compound; system; functional; average Sn–Cl bond length [angstrom]; average Sn–O distance to the hydroxo ligands [angstrom]; mean bond length ⟨Sn–Ow⟩ [angstrom]; total number of HBs donated to the outer solvating waters; total number of HBs accepted from the outer solvating waters
[SnCl2(OH)2(H2O)2]⁰(aq); octahedral, singlet; B3LYP-D4/C-PCM with 12 explicit outer waters; 2.462; 2.038; 2.183; 6; 5